formula & space group & method & result & observed \\
\hline
K2SrWO5 & Cmcm & DFT-r2SCAN & net magnetic moment 0.0 μB/atom & - \\
cesium manganese vanadium oxide (CsMnVO$_{4}$) & I$\bar{4}$, #82 & r2SCAN+U & largest atomic moment 3.98 μB; magnetisation 0.00 T; lead of parallel spins over the best other order -5.5 meV per magnetic atom & - \\
beta-tridymite-type BeF2 & P63/mmc & DFT-HSE06 & calculated band gap 9.9 eV & - \\
Ca$_{2}$PoCl$_{2}$ & R$\bar{3}$m, #166 & rev-vdW-DF2 & calculated excess of a free layer's least direct gap over its band gap 0.22 eV; depth of a free layer's highest filled level below the vacuum's 4.99 eV; step in the vacuum level across a free layer 0.00 eV; calculated excess of a free layer's band gap over the crystal's 0.16 eV; net moment of a free layer 0 μB per nm² & - \\
scandium germanide (Sc$_{3}$Ge) & Pm$\bar{3}$m, #221 & DFT-PBE & net magnetic moment 0.5 μB/atom & - \\
vanadium nickel arsenide (VNiAs) & P$\bar{6}$2m, #189 & DFT-r2SCAN & formation energy -0.5 eV/atom & - \\
chromium iron boride (CrFeB$_{8}$) & P2$_{1}$/c, #14 & DFT-PBE & volume 7 Å³/atom & - \\
lithium scandium platinum silicide (Li$_{3}$Sc$_{5}$Pt$_{4}$Si$_{4}$) & P$\bar{4}$3m, #215 & DFT-r2SCAN & volume 15 Å³/atom & - \\
potassium aluminum niobium oxide (K$_{2}$AlNbO$_{5}$) & P$\bar{6}$m2, #187 & DFT-PBEsol & volume 15 Å³/atom & - \\
zinc hydroxide & Cmc2$_{1}$, #36 & DFT-r2SCAN & density 3.92 g/cm³; energy above competing phases 38 meV/atom; cohesive energy 3.61 eV/atom & Zn(OH)2 (ε, P212121): density 3.05 g/cm³ \\
RbTaF6 & P42/mcm & DFT-r2SCAN & volume 18 Å³/atom & - \\
BeSiO$_{3}$ & R$\bar{3}$c, #167 & DFT-r2SCAN & formation energy -2.7 eV/atom & - \\